RPBE//rev-vdW-DF2 predicts that the reaction SiBr3CH3* → SiBr2CH3* + Br* on Mo(110) (remark: further bonds break past the saddle; the reactant is unbound in this method, so this means little) has an activation barrier from the adsorbed reactant of 0.05 eV.

optB88-vdW//rev-vdW-DF2 gives the reaction CH3CH2CH2CH3* → CH3CH2CH2CH2* + H* on Ru(0001) (remark: the same calculation in rev-vdW-DF2 missed its lab check) an activation barrier from the adsorbed reactant of 0.76 eV and an energy of the transition state relative to the gas-phase reactant of 0.15 eV.